Within hybrid DFT (HSE06), BiInRb2I6 (R3) (at 3 gigapascals) is found to have a theoretical minimum vertical band gap of 1.291 eV. Within DFT (r2SCAN), Al2PSb (Pmc21) (remark: without LO-TO splitting) is found to have a top zone-centre optical mode of 422 1/cm. Ga2Au2Te3Se (C2) was studied in DFT (r2SCAN), where its heat of formation equals -0.29 eV per atom. Ga2Ti2La (I4/mmm) was studied in DFT (r2SCAN), where its heat of formation equals -0.47 eV per atom.